Simulation summary

β-Si3N4 (P63/m), interstitial C, charge -2 | DFT (PBEsol) | smallest eigenvalue of the on-site force-constant matrix of C 20.7 eV/Å² | intermediate principal value of the onsite force-constant tensor Φii of the carbon atom 33.6 eV/Å² | C self-force constant along the stiffest principal axis 36.2 eV/Å²
alpha-Al2O3 (R-3c, no. 167), C_{i}, charge state -2 | DFT (r2SCAN) | smallest eigenvalue of the on-site force-constant matrix of C 19.7 eV/Å² | intermediate principal value of the onsite force-constant tensor Φii of the carbon atom 29.4 eV/Å² | C self-force constant along the stiffest principal axis 36.4 eV/Å²